Relaxed structures from a DFT study of an ordered monolayer of the amine C18H39N (R-NH2 → RNH2*, R = octadecyl) on bare WC(0001), ending in W

They can include metastable forms, forms that only their symmetry keeps from distorting, and reference structures, such as a clean host or a free molecule. Many lattices were held, and may come from another functional. Learned potentials proposed many of the starting structures, and made any amorphous part.

A slab (51 C, 78 H, 2 N and 20 W atoms), relaxed in rev-vdW-DF2 with the first 15 atoms held:
151
Lattice="-5.0353 -5.8142 0 2.5176 -4.3607 0 0 0 54" pbc="T T F"
W -2.518 -7.268 1
W 0 -5.814 1
W -2.518 -4.361 1
W 0 -2.907 1
W 0 0 1
C -0.839 -7.268 2.416
C -3.357 -5.814 2.416
C -0.839 -4.361 2.416
C 1.678 -2.907 2.416
C -0.839 -1.454 2.416
W -2.518 -7.268 3.833
W 0 -5.814 3.833
W -2.518 -4.361 3.833
W 0 -2.907 3.833
W 0 0 3.833
C -0.837 -7.268 5.261
C -3.356 -5.813 5.26
C -0.839 -4.36 5.261
C 1.679 -2.907 5.259
C -0.839 -1.454 5.26
W -2.517 -7.269 6.684
W 0 -5.815 6.687
W -2.514 -4.359 6.686
W -0.003 -2.909 6.681
W 0.001 0 6.683
C -0.826 -7.282 8.128
C -3.353 -5.796 8.125
C -0.851 -4.342 8.141
C 1.663 -2.904 8.12
C -0.833 -1.472 8.122
W -2.509 -7.257 9.464
W -0.008 -5.81 9.469
W 2.511 -4.364 9.462
W 0.018 -2.907 9.541
W -2.524 -4.38 9.559
H -1.326 -8.555 11.845
N 0.211 -2.85 11.848
N -2.815 -4.254 11.932
H 0.741 -1.964 11.882
H 1.939 -3.974 12.129
H -2.515 -3.306 12.192
H 0.448 -4.881 12.275
H -0.704 -2.665 12.274
C 0.918 -3.922 12.565
H -2.965 -6.19 12.674
H -1.352 -5.512 12.752
C -2.412 -5.265 12.929
C 0.97 -3.758 14.075
H 1.542 -2.846 14.334
C -2.631 -4.882 14.399
H 0.107 -0.76 14.399
H 1.034 -5.882 14.463
H -0.05 -3.599 14.473
H -3.705 -4.71 14.595
H -2.127 -3.919 14.613
C 1.591 -4.97 14.762
H -2.604 -6.921 15.117
H -1.022 -6.151 15.082
C -2.084 -5.967 15.334
C 1.581 -4.846 16.281
H 0.541 -4.693 16.626
H 2.128 -3.927 16.573
H -0.875 -2.602 16.705
H 0.711 -1.829 16.684
C -2.191 -5.68 16.835
C -0.337 -1.682 17.007
H -3.249 -5.525 17.117
H -1.675 -4.729 17.072
H -2.098 -7.762 17.411
H -0.532 -6.954 17.385
C -1.591 -6.812 17.676
C -0.391 -1.535 18.525
H 1.076 -5.759 18.844
H 0.132 -0.604 18.82
H -0.306 -3.646 18.975
H 1.269 -2.853 18.956
C -1.672 -6.613 19.192
C 0.218 -2.716 19.273
H -2.727 -6.477 19.494
H -1.158 -5.672 19.471
H -1.57 -8.718 19.686
H -2.522 -3.547 19.668
C -1.06 -7.777 19.975
C 0.155 -2.559 20.789
H -0.898 -2.428 21.104
H 0.671 -1.623 21.082
H 0.253 -4.668 21.249
H 1.822 -3.864 21.23
C -1.128 -7.618 21.496
C 0.769 -3.733 21.544
H -2.181 -7.49 21.808
H -0.615 -6.682 21.792
H -1.973 -4.558 21.945
H -3.538 -5.37 21.961
C -3.027 -4.432 22.258
C 0.705 -3.576 23.061
H -0.348 -3.448 23.376
H 1.219 -2.639 23.355
H 0.807 -5.685 23.519
H -0.143 -0.519 23.498
C 1.323 -4.75 23.815
C -3.091 -4.284 23.78
H -1.627 -8.518 24.095
H -2.579 -3.349 24.079
H -2.984 -6.397 24.24
H -1.419 -5.586 24.22
C -2.472 -5.46 24.536
C 1.263 -4.599 25.333
H 1.775 -3.662 25.629
H 0.211 -4.475 25.652
H -1.147 -2.349 25.78
H 0.419 -1.541 25.754
C -2.532 -5.312 26.058
C -0.631 -1.415 26.079
H -3.584 -5.187 26.376
H -2.02 -4.376 26.355
H -2.421 -7.425 26.519
H -0.857 -6.611 26.491
C -1.908 -6.487 26.811
C -0.681 -1.275 27.599
H 0.786 -5.515 27.924
H -0.168 -0.34 27.898
H -0.568 -3.389 28.02
H 0.996 -2.578 27.993
C -1.961 -6.335 28.332
C -0.052 -2.458 28.328
H -1.449 -5.398 28.624
H -3.012 -6.211 28.655
H -1.851 -8.445 28.799
H -2.803 -3.277 28.753
C -1.333 -7.508 29.084
C -0.086 -2.347 29.852
H 0.063 -4.467 30.218
H 1.612 -3.632 30.194
H -1.132 -2.245 30.196
H 0.424 -1.414 30.166
C 0.569 -3.54 30.545
C -1.368 -7.354 30.606
H -2.412 -7.205 30.94
H -0.83 -6.429 30.894
H -2.244 -4.341 30.99
H -3.83 -5.099 31.095
C -3.275 -4.178 31.353
C 0.543 -3.452 32.069
H 1.031 -2.528 32.421
H 1.065 -4.304 32.535
H -0.49 -3.443 32.45
C -3.267 -3.991 32.869
H -0.202 -7.437 33.152
H -1.773 -8.258 33.264
H -2.788 -4.841 33.381

A slab (51 C, 78 H, 2 N and 20 W atoms), relaxed in rev-vdW-DF2 with the first 15 atoms held:
151
Lattice="-5.0353 -5.8142 0 2.5176 -4.3607 0 0 0 54" pbc="T T F"
W -2.518 -7.268 1
W 0 -5.814 1
W -2.518 -4.361 1
W 0 -2.907 1
W 0 0 1
C -0.839 -7.268 2.416
C -3.357 -5.814 2.416
C -0.839 -4.361 2.416
C 1.678 -2.907 2.416
C -0.839 -1.454 2.416
W -2.518 -7.268 3.833
W 0 -5.814 3.833
W -2.518 -4.361 3.833
W 0 -2.907 3.833
W 0 0 3.833
C -0.838 -7.267 5.259
C -3.357 -5.814 5.26
C -0.838 -4.36 5.26
C 1.679 -2.908 5.261
C -0.839 -1.452 5.261
W -2.517 -7.268 6.683
W 0.004 -5.812 6.682
W -2.519 -4.362 6.682
W 2.514 -4.362 6.687
W 0 -2.906 6.686
C -0.832 -7.252 8.12
C -3.374 -5.816 8.126
C -0.828 -4.373 8.116
C 1.682 -2.928 8.122
C -0.849 -1.437 8.145
W -2.523 -7.284 9.463
W -0.02 -5.818 9.545
W -2.507 -4.359 9.463
W -0.006 -2.906 9.467
W -5.02 -5.801 9.561
H -0.828 -6.745 11.858
H -3.766 -6.079 11.899
N -4.786 -5.936 11.939
N -0.262 -5.881 11.871
H -1.96 -4.712 12.145
H -0.148 -1.042 12.165
H 0.627 -6.125 12.323
H -0.446 -3.851 12.342
C -0.949 -4.803 12.598
H -2.026 -8.376 12.698
H 1.36 -3.151 12.737
C -2.634 -9.271 12.934
C -1.037 -4.998 14.103
H -1.63 -5.906 14.33
C -2.462 -9.68 14.402
H -2.687 -3.631 14.428
H -0.03 -5.181 14.521
H -1.094 -2.878 14.512
H -3.914 -5.521 14.621
H 2.042 -4.821 14.586
C -1.657 -3.789 14.798
H -2.475 -7.65 15.144
H 0.971 -2.589 15.083
C -3.007 -8.601 15.344
C -1.66 -3.924 16.316
H -2.213 -4.842 16.599
H -0.787 -6.932 16.706
H 0.804 -6.17 16.75
H -0.624 -4.082 16.669
C -2.919 -8.904 16.843
C -2.262 -2.727 17.042
H -1.865 -9.063 17.136
H 1.597 -4.043 17.063
H -3.021 -6.827 17.43
H 0.451 -1.823 17.383
C -3.529 -7.779 17.685
C -2.228 -2.878 18.559
H -2.757 -3.809 18.845
H -1.182 -3.018 18.892
H -1.374 -5.922 18.975
H 0.199 -5.128 19.01
C -3.464 -7.982 19.201
C -0.326 -6.058 19.302
H -2.413 -8.118 19.515
H 1.054 -3.108 19.473
H -3.571 -5.877 19.693
H -0.102 -0.872 19.657
C -4.086 -6.817 19.977
C -0.28 -6.214 20.819
H -0.795 -7.153 21.107
H 0.77 -6.341 21.146
H -1.957 -4.915 21.239
H -0.392 -4.106 21.281
C -4.036 -6.977 21.498
C -0.909 -5.043 21.568
H -2.986 -7.103 21.823
H 0.485 -2.1 21.788
H 1.838 -4.224 21.924
H -4.15 -4.866 21.967
C -4.666 -5.804 22.253
C -0.865 -5.204 23.085
H -1.376 -6.145 23.369
H 0.185 -5.326 23.414
H -2.548 -3.911 23.505
H -0.985 -3.097 23.552
C -4.626 -5.958 23.775
C -1.5 -4.037 23.836
H -3.578 -6.081 24.106
H -0.104 -1.083 24.062
H -2.236 -8.208 24.239
H 1.239 -3.215 24.196
C -2.746 -9.149 24.525
C -1.46 -4.197 25.354
H -1.973 -5.138 25.636
H -0.411 -4.321 25.685
H -0.628 -7.268 25.77
H -1.585 -2.09 25.811
C -2.706 -9.303 26.047
C -2.097 -3.029 26.101
H 1.82 -4.429 26.334
H -4.175 -5.062 26.378
H -2.839 -7.192 26.511
H 0.639 -2.204 26.471
C -3.345 -8.135 26.799
C -2.056 -3.179 27.62
H -2.567 -4.117 27.91
H -1.224 -6.245 28.015
H -1.007 -3.297 27.952
H 0.337 -5.429 28.057
C -3.301 -8.29 28.319
C -0.178 -6.364 28.355
H -2.252 -8.409 28.647
H 1.227 -3.417 28.606
H 0.049 -1.184 28.736
H -3.425 -6.183 28.79
C -3.94 -7.123 29.071
C -0.152 -6.489 29.877
H -0.662 -7.424 30.18
H -1.854 -5.209 30.227
H -1.625 -2.232 30.226
H -0.307 -4.371 30.26
C -3.91 -7.28 30.592
C -0.812 -5.303 30.579
H -2.867 -7.424 30.93
H 0.59 -2.393 30.877
H 1.992 -4.488 30.975
H -3.978 -5.175 31.08
C -4.529 -6.099 31.338
C -0.787 -5.404 32.102
H -1.28 -6.329 32.445
H 0.246 -5.42 32.484
H -1.306 -4.553 32.574
C -4.536 -6.285 32.855
H -0.053 -1.382 33.14
H -3.513 -6.385 33.249
H -2.493 -9.793 33.367

A slab (51 C, 78 H, 2 N and 20 W atoms), relaxed in rev-vdW-DF2 with the first 15 atoms held:
151
Lattice="-5.0353 -5.8142 0 2.5176 -4.3607 0 0 0 54" pbc="T T F"
W -2.518 -7.268 1
W 0 -5.814 1
W -2.518 -4.361 1
W 0 -2.907 1
W 0 0 1
C -0.839 -7.268 2.416
C -3.357 -5.814 2.416
C -0.839 -4.361 2.416
C 1.678 -2.907 2.416
C -0.839 -1.454 2.416
W -2.518 -7.268 3.833
W 0 -5.814 3.833
W -2.518 -4.361 3.833
W 0 -2.907 3.833
W 0 0 3.833
C -0.838 -7.267 5.26
C -3.356 -5.814 5.26
C -0.839 -4.36 5.261
C 1.678 -2.907 5.26
C -0.839 -1.453 5.26
W -2.519 -7.268 6.683
W 0 -5.814 6.686
W -2.516 -4.359 6.683
W -0.004 -2.909 6.683
W 0.001 -0.001 6.684
C -0.828 -7.279 8.119
C -3.35 -5.8 8.128
C -0.851 -4.344 8.141
C 1.66 -2.906 8.12
C -0.833 -1.472 8.126
W -2.511 -7.271 9.465
W -0.004 -5.807 9.467
W -2.539 -4.356 9.546
W 2.504 -4.368 9.469
W 0.022 -2.919 9.552
H -3.039 -5.556 11.758
N -2.546 -4.652 11.874
N 0.013 -2.7 11.88
H 0.501 -1.79 11.874
H -1.57 -4.905 12.074
H -0.973 -2.491 12.081
H 1.669 -3.713 12.636
H -1.671 -8.042 12.727
H 0.169 -4.612 12.757
C 0.599 -3.6 12.889
C -3.139 -3.903 12.996
H -0.121 -7.28 13.09
H -3.642 -5.633 14.167
C -3.021 -4.721 14.283
C 0.396 -3.101 14.322
H -1.978 -5.088 14.362
H -0.664 -2.81 14.456
H 0.984 -2.173 14.472
H 0.178 -5.053 15.229
H 1.824 -4.415 15.299
C 0.76 -4.125 15.398
H -1.919 -8.055 15.589
C -3.382 -4.031 15.599
H -0.249 -7.479 15.728
H -3.76 -5.896 16.619
H -2.089 -5.345 16.713
C -3.137 -4.99 16.766
C 0.492 -3.615 16.817
H -0.561 -3.278 16.889
H 1.109 -2.714 17.006
H 0.138 -5.553 17.708
H 1.813 -5.005 17.822
C 0.764 -4.658 17.901
C -3.393 -4.442 18.169
H -1.925 -8.466 18.264
H -2.765 -3.546 18.343
H -3.707 -6.398 19.031
H -2.037 -5.834 19.11
C -3.087 -5.501 19.23
C 0.502 -4.162 19.325
H -0.548 -3.822 19.414
H 1.126 -3.267 19.525
H 0.158 -6.117 20.183
H -0.682 -1.213 20.278
C 0.788 -5.227 20.385
C -3.308 -5.058 20.675
H -1.839 -9.093 20.812
H -2.682 -4.169 20.891
H -3.595 -7.06 21.444
H -1.928 -6.485 21.532
C -2.979 -6.167 21.675
C 0.556 -4.768 21.826
H -0.494 -4.439 21.948
H 1.179 -3.874 22.033
H 0.255 -6.751 22.635
H -0.592 -1.822 22.722
C 0.875 -5.857 22.851
C -3.193 -5.772 23.135
H -4.244 -5.457 23.283
H -2.575 -4.882 23.369
H -3.469 -7.787 23.874
H -1.802 -7.208 23.964
C -2.854 -6.896 24.114
C 0.653 -5.435 24.305
H -0.4 -5.12 24.443
H 1.269 -4.541 24.528
H -2.141 -3.078 25.071
H -0.476 -2.498 25.158
C -1.528 -2.184 25.302
C -3.066 -6.518 25.579
H -4.118 -6.208 25.733
H -2.452 -5.626 25.819
H -3.335 -8.535 26.313
H -1.667 -7.955 26.394
C -2.718 -7.644 26.551
C 0.775 -6.153 26.765
H -0.278 -5.843 26.914
H 1.388 -5.26 26.999
H -2.014 -3.806 27.509
H -0.346 -3.227 27.588
C -1.397 -2.915 27.745
C -2.924 -7.267 28.017
H -3.974 -6.953 28.173
H -2.306 -6.377 28.255
H -1.531 -8.71 28.835
H 1.833 -3.466 28.76
C -2.58 -8.393 28.992
C -1.601 -2.537 29.212
H -0.133 -6.582 29.371
H -0.981 -1.649 29.451
H -1.881 -4.553 29.945
H -0.209 -3.988 30.014
C -1.256 -3.668 30.181
C -2.783 -8.003 30.457
H -3.83 -7.676 30.607
H -2.156 -7.118 30.688
H 1.942 -4.19 31.218
H -3.931 -5.099 31.295
C -2.458 -9.124 31.444
C -1.445 -3.295 31.651
H -2.49 -2.971 31.819
H -0.816 -2.414 31.887
H -1.753 -5.301 32.395
H -0.07 -4.772 32.423
C -1.104 -4.431 32.617
C -2.661 -8.717 32.904
H 1.338 -2.54 33.036
H -2.009 -7.852 33.132
H 1.981 -4.89 33.716
H -3.863 -5.854 33.795
C -2.381 -9.848 33.893
C -1.252 -4.037 34.086
H -2.281 -3.708 34.308
H -0.575 -3.206 34.344
H -1.018 -4.877 34.759
H -2.525 -9.522 34.934

A slab (27 C, 39 H, 1 N and 12 W atoms), relaxed in rev-vdW-DF2 with the first 9 atoms held:
79
Lattice="-2.5176 -4.3607 0 2.5176 -4.3607 0 0 0 54" pbc="T T F"
W 0 -5.814 1
W 0 -2.907 1
W 0 0 1
C -0.839 -4.361 2.416
C 1.678 -2.907 2.416
C -0.839 -1.454 2.416
W 0 -5.814 3.833
W 0 -2.907 3.833
W 0 0 3.833
C -0.84 -4.362 5.259
C 1.679 -2.907 5.26
C -0.839 -1.453 5.258
W 0 -5.814 6.684
W 0 -2.907 6.678
W 0 0 6.684
C -0.832 -4.347 8.124
C 1.663 -2.904 8.123
C -0.83 -1.467 8.124
W 0.001 -5.816 9.468
W -2.513 -4.356 9.47
W 0.001 -2.91 9.542
N 0.081 -2.826 11.86
H 0.48 -1.882 11.971
H 1.793 -3.989 12.054
H -0.901 -2.79 12.16
H 0.308 -4.77 12.604
C 0.859 -3.81 12.63
H -0.814 -6.746 14.006
H -2.004 -4.547 14.034
C 1.215 -3.38 14.048
C 2.165 -4.377 14.708
H 0.305 -3.251 14.664
H 1.661 -5.361 14.804
H 0.659 -7.301 15.965
H -0.54 -5.098 15.998
C 0.163 -8.288 16.072
C -1.376 -4.914 16.701
H 1.828 -3.76 16.758
H 0.643 -1.535 16.833
H -0.304 -3.47 17.903
H 0.987 -5.636 17.966
C -0.815 -4.444 18.04
C 0.157 -5.435 18.672
H -1.651 -4.248 18.74
H -0.351 -6.409 18.818
H 1.246 -3.986 19.849
H 0.011 -1.801 19.918
C 0.734 -4.957 20.002
C -0.81 -1.587 20.631
H -0.091 -4.749 20.709
H -1.326 -2.555 20.792
H -2.219 -4.497 21.791
H -0.943 -6.665 21.872
C -0.22 -1.102 21.953
C 0.752 -2.095 22.583
H 1.477 -5.246 22.664
H 0.237 -3.065 22.74
H -0.672 -4.998 23.746
H 0.618 -7.176 23.839
C -1.181 -5.969 23.907
C -0.208 -6.958 24.544
H 0.515 -1.398 24.617
H 1.79 -3.562 24.702
H 0.884 -5.506 25.725
H -0.352 -3.304 25.831
C 0.362 -6.473 25.875
C -1.195 -3.107 26.522
H -0.473 -6.259 26.57
H -1.708 -4.081 26.652
H -0.132 -1.667 27.737
H 1.164 -3.825 27.825
C -0.645 -2.64 27.869
C 0.317 -3.639 28.512
H 1.035 -6.804 28.564
H -0.198 -4.611 28.623
H -1.146 -6.575 29.786
C 0.84 -3.177 29.871
H 1.54 -3.907 30.308
H 0.011 -3.035 30.584

A slab (27 C, 39 H, 1 N and 12 W atoms), relaxed in rev-vdW-DF2 with the first 9 atoms held:
79
Lattice="-2.5176 -4.3607 0 2.5176 -4.3607 0 0 0 54" pbc="T T F"
W 0 -5.814 1
W 0 -2.907 1
W 0 0 1
C -0.839 -4.361 2.416
C 1.678 -2.907 2.416
C -0.839 -1.454 2.416
W 0 -5.814 3.833
W 0 -2.907 3.833
W 0 0 3.833
C -0.839 -4.36 5.26
C 1.678 -2.907 5.26
C -0.839 -1.453 5.26
W 0 -5.814 6.681
W 0 -2.907 6.685
W 0 0 6.685
C -0.832 -7.254 8.128
C 1.662 -5.815 8.124
C -0.833 -4.375 8.127
W 0.007 -5.812 9.549
W 2.511 -4.362 9.472
W -0.004 -2.91 9.473
N -0.054 -5.901 11.894
H -0.702 -6.695 11.992
H -0.556 -5.049 12.17
H -0.748 -2.507 12.159
C 1.158 -6.114 12.702
H 1.751 -5.179 12.673
H 0.279 -7.506 14.094
C 0.908 -6.594 14.129
H 0.299 -3.237 14.208
H 0.33 -5.843 14.702
C -0.298 -2.554 14.846
H 0.307 -1.63 14.943
H -1.087 -4.116 16.117
H 1.441 -4.188 16.224
C -0.479 -3.195 16.222
C 0.846 -3.54 16.899
H -1.067 -2.521 16.875
H 1.445 -2.616 17.028
H 0.091 -5.163 18.114
C 0.685 -4.237 18.249
H 0.099 -0.851 18.231
C 2.014 -4.583 18.916
H 0.088 -3.596 18.927
H 0.085 -8.017 19.065
H 1.269 -6.231 20.106
H -1.244 -6.27 20.228
C 1.856 -5.303 20.255
H 1.254 -4.677 20.942
C 0.67 -1.288 20.918
H -1.263 -4.72 21.071
H -0.068 -2.942 22.103
H -0.065 -7.347 22.211
C 0.52 -2.015 22.254
C -0.662 -6.725 22.907
H -0.077 -1.392 22.947
H -0.074 -5.797 23.056
H 1.121 -4.018 24.095
H -1.393 -4.069 24.197
C 1.711 -3.091 24.242
C -1.986 -3.44 24.891
H 1.117 -2.468 24.938
H -1.396 -2.513 25.033
H -0.2 -0.725 26.092
H -0.202 -5.14 26.199
C -2.129 -4.158 26.232
H -0.207 -7.889 26.922
C -0.791 -4.499 26.884
H -0.199 -3.571 27.006
H 0.999 -1.76 28.123
H 0.998 -6.178 28.199
C -0.925 -5.192 28.239
C 0.42 -5.527 28.882
H -1.506 -4.547 28.926
H 1.012 -4.598 28.982
H -0.29 -7.137 30.175
C 0.287 -6.198 30.248
H 1.271 -6.442 30.679
H -0.24 -5.543 30.961

A slab (27 C, 39 H, 1 N and 12 W atoms), relaxed in rev-vdW-DF2 with the first 9 atoms held:
79
Lattice="-2.5176 -4.3607 0 2.5176 -4.3607 0 0 0 54" pbc="T T F"
W 0 -5.814 1
W 0 -2.907 1
W 0 0 1
C -0.839 -4.361 2.416
C 1.678 -2.907 2.416
C -0.839 -1.454 2.416
W 0 -5.814 3.833
W 0 -2.907 3.833
W 0 0 3.833
C -0.839 -4.36 5.261
C 1.679 -2.907 5.26
C -0.839 -1.453 5.261
W 0 -5.814 6.685
W 2.517 -4.361 6.686
W -0.001 -2.907 6.681
C -0.835 -4.344 8.126
C 1.66 -2.908 8.124
C -0.833 -1.468 8.127
W -0.008 -5.811 9.469
W 2.509 -4.362 9.473
W 0.007 -2.906 9.55
N -0.185 -2.926 11.892
H -1.053 -2.374 11.915
H -0.451 -3.898 12.086
H -1.117 -6.015 12.404
H -0.205 -8.29 12.662
C 0.778 -2.428 12.896
C 1.664 -3.526 13.465
H 0.234 -1.943 13.727
H 1.032 -4.371 13.802
H 0.577 -6.504 14.32
H -0.905 -4.396 14.614
C -0.043 -7.361 14.651
C -1.663 -4.029 15.33
H -0.742 -6.949 15.403
H 0.251 -0.554 15.61
H -0.406 -2.569 16.317
H 0.758 -4.777 16.539
C -0.975 -3.482 16.58
C -0.037 -4.482 17.251
H -1.745 -3.157 17.305
H -0.596 -5.412 17.477
H 1.131 -3.006 18.32
C 0.596 -3.952 18.536
H -0.147 -0.826 18.478
C 1.56 -4.938 19.19
H -0.203 -3.685 19.255
H 1.031 -5.892 19.385
H 0.167 -7.824 20.306
H -1.078 -5.635 20.425
C 2.166 -4.424 20.494
C -1.895 -5.408 21.136
H 1.355 -4.19 21.209
H 0.104 -2.011 21.313
H -0.787 -3.941 22.279
H 0.495 -6.109 22.389
C -1.304 -4.906 22.451
C -0.331 -5.891 23.095
H -2.123 -4.683 23.161
H -0.847 -6.858 23.261
H 0.765 -4.428 24.252
C 0.246 -5.393 24.418
H -0.472 -2.234 24.378
C 1.211 -6.377 25.073
H -0.582 -5.17 25.118
H 0.695 -7.345 25.232
H -0.226 -0.552 26.243
H 1.056 -2.718 26.394
C -0.746 -1.517 26.404
H 0.933 -5.653 27.09
C 0.209 -2.501 27.075
H -0.309 -3.469 27.224
H -1.243 -5.405 28.265
H 0.036 -7.596 28.444
C 0.75 -2.007 28.417
C 1.689 -3.006 29.088
H -0.098 -1.784 29.09
H 1.17 -3.958 29.293
H -0.442 -6.984 30.045

A slab (57 C, 78 H, 2 N and 28 W atoms), relaxed in rev-vdW-DF2 with the first 21 atoms held:
165
Lattice="-7.5529 -7.2678 0 2.5176 -4.3607 0 0 0 54" pbc="T T F"
W -5.035 -8.721 1
W -2.518 -7.268 1
W -5.035 -5.814 1
W 0 -5.814 1
W -2.518 -4.361 1
W 0 -2.907 1
W 0 0 1
C -3.357 -8.721 2.416
C -5.874 -7.268 2.416
C -0.839 -7.268 2.416
C -3.357 -5.814 2.416
C -0.839 -4.361 2.416
C 1.678 -2.907 2.416
C -0.839 -1.454 2.416
W -5.035 -8.721 3.833
W -2.518 -7.268 3.833
W -5.035 -5.814 3.833
W 0 -5.814 3.833
W -2.518 -4.361 3.833
W 0 -2.907 3.833
W 0 0 3.833
C -5.874 -10.174 5.261
C -3.357 -8.722 5.262
C -5.875 -7.268 5.262
C -0.841 -7.269 5.261
C -3.358 -5.815 5.261
C -0.84 -4.361 5.259
C -0.839 -1.453 5.26
W -5.035 -8.72 6.691
W -2.518 -7.267 6.686
W -5.036 -5.813 6.691
W 0 -5.815 6.685
W -2.521 -4.363 6.686
W 2.518 -4.359 6.685
W 0.003 -2.905 6.685
C -3.347 -8.704 8.134
C -5.893 -7.269 8.13
C -0.859 -7.271 8.129
C -3.348 -5.825 8.131
C -0.837 -4.365 8.111
C 1.686 -2.918 8.129
C -0.829 -1.436 8.129
W -5.04 -8.726 9.482
W -5.036 -5.817 9.477
W 0.01 -5.834 9.474
W -2.5 -4.348 9.479
W -0.024 -2.919 9.47
W -5.034 -11.609 9.558
W -2.522 -7.257 9.559
H -2.438 -8.412 11.932
N -2.491 -7.386 11.881
N 2.3 -4.556 11.873
H -0.186 -1.223 11.91
H 1.314 -4.303 12.032
H -3.448 -7.132 12.155
H -0.516 -6.833 12.302
H -1.748 -4.691 12.338
H -4.735 -9.159 12.471
H -5.87 -6.863 12.496
C -1.501 -6.789 12.809
C -6.895 -6.88 12.914
C -1.815 -5.359 13.223
C -4.785 -9.84 13.346
H -2.857 -5.292 13.599
H -5.844 -9.843 13.675
H -1.432 -7.416 13.719
H -6.888 -7.54 13.803
H 0.198 -5.015 13.938
H -0.889 -2.764 13.997
H -2.828 -9.368 14.138
H -4.143 -7.219 14.262
C -0.84 -4.909 14.314
C -3.881 -9.362 14.485
C -1.045 -3.485 14.826
C -4.21 -7.985 15.057
H -2.098 -3.356 15.144
H -0.913 -5.608 15.172
H -3.92 -10.105 15.307
H -5.262 -7.97 15.4
H 0.933 -3.275 15.691
H -0.154 -0.994 15.753
H -2.237 -7.689 15.898
H -3.397 -5.454 15.929
C -0.123 -3.146 15.999
C -3.294 -7.595 16.218
C -0.318 -1.737 16.558
C -3.532 -6.184 16.751
H -0.288 -3.883 16.81
H -1.374 -1.608 16.87
H -3.42 -8.326 17.042
H -4.585 -6.083 17.075
H -5.896 -8.833 17.433
H -4.445 -10.9 17.477
H -1.551 -5.937 17.589
H -2.666 -3.674 17.608
C 0.602 -1.421 17.738
C -2.605 -5.816 17.909
C -7.13 -7.275 18.29
C -2.813 -4.397 18.435
H 0.422 -2.155 18.548
H 1.887 -4.227 18.605
H -2.749 -6.538 18.738
H -3.864 -4.274 18.76
H -5.149 -7.098 19.146
H -3.703 -9.169 19.195
H -0.827 -4.166 19.269
H -1.926 -1.895 19.308
C -6.201 -6.956 19.462
C -1.879 -4.04 19.592
C -3.862 -9.903 20.012
C -2.079 -2.623 20.128
H -4.912 -9.764 20.336
H -6.371 -7.689 20.275
H -0.613 -6.857 20.45
H -2.026 -4.765 20.417
H -4.391 -5.349 20.848
H -2.953 -7.428 20.901
H 1.333 -4.494 21.021
H -0.095 -2.41 20.971
C -2.924 -9.575 21.174
C -1.148 -2.281 21.291
C -3.107 -8.16 21.72
C 1.178 -5.227 21.837
H -4.158 -8.025 22.046
H -5.599 -5.946 21.99
H -1.301 -3.012 22.11
H 0.127 -5.097 22.161
H -2.202 -5.678 22.61
H -3.636 -3.596 22.553
H -5.466 -10.017 22.749
H -6.906 -7.939 22.676
C -2.169 -7.826 22.879
C -0.404 -0.538 23.001
C -2.356 -6.411 23.427
C 1.932 -3.487 23.559
H -2.322 -8.558 23.696
H -3.407 -6.279 23.751
H -0.559 -1.276 23.813
H 0.883 -3.355 23.889
H -0.37 -6.209 24.263
H -1.446 -3.93 24.337
H -6.147 -6.215 24.388
H -4.707 -8.289 24.47
C -1.42 -6.08 24.589
C -4.678 -10.438 24.72
C -1.609 -4.67 25.146
C -4.851 -9.028 25.283
H -1.573 -6.815 25.402
H -4.833 -11.176 25.532
H -2.661 -4.538 25.466
H -5.894 -8.896 25.629
H 0.37 -4.485 25.997
H -2.851 -8.831 26.082
H -0.706 -2.184 26.091
H -3.943 -6.539 26.21
C -0.68 -4.353 26.318
C -3.894 -8.708 26.431
C -0.875 -2.943 26.873
C -4.088 -7.301 26.993
H -0.846 -5.094 27.122
H -4.031 -9.452 27.237
H -1.902 -2.803 27.248
H -5.108 -7.172 27.391
H -0.182 -2.732 27.702
H -3.38 -7.084 27.809
